Simulation summary

compound & space group & system & functional & work function [eV] \\
\hline
YZn₂Ge₂(110) slab & #63 & 7.8 Å thin film & HSEsol & 4.2 \\